First-principles data

compound  space group  method  calculated excess of the least direct gap over the band gap by DD-RSH-CAM [eV]
As2S5  Fdd2, #43  DD-RSH-CAM with spin-orbit coupling  0.04